Computed values

[r²SCAN] Li3NbSe3Te in R3m: mean electron effective mass = 1.62 electron masses
[MS-PBEl] BaSiTe3 in P-1: mean electron effective mass = 0.76 electron masses
[HISS+SOC] ordered In₀.₅Ga₀.₅Al₂PBi₂ in Cm, monoclinic: mean electron effective mass = 0.04 electron masses
[r²SCAN] Ag₂BaCl₆Ge in R3, rhombohedral: mean electron effective mass = 0.92 electron masses